{"compound": "HfSi4C5", "space_group": "R3m", "method": "WC", "mean electron mass [electron masses]": 0.95}
{"compound": "YScAlInN4", "space_group": "Cm", "method": "rSCAN", "mean electron mass [electron masses]": 0.46}